DFT results

compound & symmetry & system & theory & remark & result \\
\hline
3C-carborundum & F-43m & Ge substituting for C, charge-neutral & r2SCAN + T-matrix and Boltzmann transport & this method missed its lab check; may not be converged in the phonon mesh; rough, as it's largely extrapolated to long waves & κ_lat(300 K) at a defect concentration of 1×10²¹ cm⁻³ 89.4 W/(m K) \\
wurtzite aluminium nitride & P6_3mc & As substituting for Al, defect charge +2, conc. 1E20 cm-3, w/o free-carrier scattering, directional avg. & HSE06 (partly with r2SCAN force constants) + T-matrix and Boltzmann transport & the same calculation in r2SCAN missed its lab check on dopants that give free carriers & lattice thermal conductivity κL at room temperature in the mass-only approximation for defect scattering 182 W/(m K) \\
IGZO (ZnInGaO4) & R3m & Sb substituting for Ga, ordered structure, neutral defects, concentration 1 × 10²⁰ cm⁻³, directionally averaged & r2SCAN + T-matrix and Boltzmann transport & this method missed its lab check; the real, disordered material conducts heat much less well; rough, as an atom is too loosely held to be harmonic & phonon thermal conductivity at room temperature with mean free paths limited to 20 nm by boundary scattering 4.75 W/(m K); phonon thermal conductivity at room temperature with mean free paths limited to 100 nm by boundary scattering 7.46 W/(m K); phonon thermal conductivity at room temperature with mean free paths limited to 1000 nm by boundary scattering 10.6 W/(m K) \\
carbon (C) & Fd-3m & substitutional Br impurity, q = +1, no scattering by free electrons or holes & r2SCAN + T-matrix and Boltzmann transport & this method missed its lab check on dopants that give free carriers & 300 K lattice thermal conductivity at a defect density of 1E17 cm-3 2310 W/(m K); lattice thermal conductivity (LTC) with 1 × 10^18 defects/cm^3 at room temperature 2090 W/(m K); κ_lat(300 K) at a defect concentration of 1×10¹⁹ cm⁻³ 1300 W/(m K); κph (T = 300 K, N_def = 1 × 10²⁰ cm⁻³) 412 W/(m K) \\
sapphire (aluminum(III) oxide) & - & vacant O lattice site, charge state 0, orientational average & r2SCAN + T-matrix and Boltzmann transport & this method missed its lab check; a lower structure may have been missed; this charge state may not be the stable one & 300 K lattice thermal conductivity at a defect density of 1E17 cm-3 39.5 W/(m K); lattice thermal conductivity (LTC) with 1 × 10^18 defects/cm^3 at room temperature 39.5 W/(m K); κ_lat(300 K) at a defect concentration of 1×10¹⁹ cm⁻³ 39.0 W/(m K); κph (T = 300 K, N_def = 1 × 10²⁰ cm⁻³) 35.4 W/(m K); κ_lat(300 K) at a defect concentration of 1×10²¹ cm⁻³ 23.4 W/(m K) \\
ZB gallium monoarsenide & - & Li substituting for Ga, -2 charge state, 1 × 10²⁰ defects per cm³, excluding phonon scattering by free carriers & PBEsol (partly with r2SCAN force constants) + T-matrix and Boltzmann transport & the same calculation in r2SCAN missed its lab check on dopants that give free carriers; the defect's scattering is probably a little low; the change in the bonds probably reaches beyond the atoms calculated; from a small supercell, whose images affect the defect strongly & lattice thermal conductivity at room temperature with defect scattering from force-constant changes only 19.5 W/(m K) \\
beta-gallium sesquioxide & C2/m & Ge substituting for Ga, Ga(tet) site, defect charge +1, N_def = 1e20 cm⁻³, free-carrier scattering not included, axis lengths b < c < a & PBEsol (partly with r2SCAN force constants) + T-matrix and Boltzmann transport & the same calculation in r2SCAN missed its lab check on dopants that give free carriers; the defect's scattering is probably a little low & lattice thermal conductivity along the a axis at room temperature 12.5 W/(m K); phonon thermal conductivity in the b direction at room temperature 20.8 W/(m K); κ_lat normal to the ab plane at room temperature 16.4 W/(m K) \\